crystal, space group, case, functional, remark, energy relative to the Cmmm ordering [meV/atom]
sodium lead iodide Na2PbI4, P2/m, -, DFT (PBEsol), -, 39.59
barium calcium sulfide BaCa3S4, Cmmm, ordered Imma structure, hybrid DFT (HSE06), -, 0.910
magnesium cadmium oxide MgCd3O4, Cmmm, ordered Immm structure, SevenNet-0 (machine-learned potential), -, 0.000
calcium cobalt copper oxide Ca2CoCuO4, Immm, "Immm chemical order, 100% hetero-pairs", BEEF-vdW, doubtful: it includes the strain energy of another functional's geometry, 4.991
gallium tantalate, Imm2, -, hybrid DFT (HSE06), -, 34.22
Ca2SiTe4, P2/m, -, hybrid DFT (HSE06), doubtful: it includes the strain energy of another functional's geometry, 198.2
Y4IrTe3, Cmmm, P2/m order, OFR2, doubtful: it includes the strain energy of another functional's geometry, -0.022
nickel niobate, P4_2/mnm, -, MACE-MPA-0 (machine-learned potential), -, -23.89
calcium tin bismuth oxide CaSnBi2O8, Immm, -, mBEEF, doubtful: it includes the strain energy of another functional's geometry, 52.85
Ga2SbAs, Pmn2_1, -, hybrid DFT (HSE06), doubtful: it includes the strain energy of another functional's geometry, 12.86
Sc4CSeS2, P-1, -, BLYP, doubtful: it includes the strain energy of another functional's geometry, 29.65
Zr4C2NO, Imma, -, BEEF-vdW, doubtful: it includes the strain energy of another functional's geometry, -20.54
intermetallic Ag2AuCu5, Imma, -, GAM, doubtful: it includes the strain energy of another functional's geometry, -7.273
intermetallic FeCo2Pt5, Amm2, -, EAM (force field), -, -7.140
intermetallic HfTi2Zn2Al2, C2/m, -, r2SCAN+SOC, doubtful: it includes the strain energy of another functional's geometry, 0.603
intermetallic Rh6SnPb, C2/m, ordered C2/m structure, hybrid DFT (HSE06), doubtful: it includes the strain energy of another functional's geometry, -2.234
Y4BSeS2, P2/m, -, r2SCAN+SOC, doubtful: it includes the strain energy of another functional's geometry, 43.15
Ba3CaTe2Se2, Pm, -, DFT (r2SCAN), -, -39.06
CsRbF4, I41/amd, -, DFT (r2SCAN), -, -29.24
intermetallic Sr2Ni4Mg3Zn3, P6/mmm, -, HISS, doubtful: it includes the strain energy of another functional's geometry, 10.29
WAlO4, Imm2, -, PET-MAD-S 1.6 (machine-learned potential), -, 59.55
lead cadmium tin telluride Pb2CdSnTe4, Imma, "Imma chemical order, 62% hetero-pairs", DFT-LDA, doubtful: it includes the strain energy of another functional's geometry, -15.12
yttrium tantalum bismuth oxide YTaBi2O8, Imm2, -, SevenNet-0 (machine-learned potential), "doubtful: the cells may differ in a second way, such as a distortion that only some of them made, so their differences needn't come from the stated change", -12.48
hafnium titanium chromium nitride Hf2TiCrN4, Imma, "Imma chemical order, 62% hetero-pairs", SOGGA11, doubtful: it includes the strain energy of another functional's geometry, -5.572
lithium magnesium iodide Li2MgI4, P-1, -, HSE12, doubtful: it includes the strain energy of another functional's geometry, 30.20
MnSn2TaO8, Immm, -, hybrid DFT (HSE06), doubtful: it includes the strain energy of another functional's geometry, 9.202
intermetallic NiRuAl3, I4mm, -, PET-OMat-S (machine-learned potential), -, -54.84
Ta3Nb3W4Mo4, Amm2, Amm2 order with 50% unlike pairs, PET-OMat-S (machine-learned potential), -, 0.568
intermetallic TaMo6Cr, Cm, -, hybrid DFT (HSE06), doubtful: it includes the strain energy of another functional's geometry, -9.172
HfCr2N, Cm, -, DFT-LDA, doubtful: it includes the strain energy of another functional's geometry, 257.1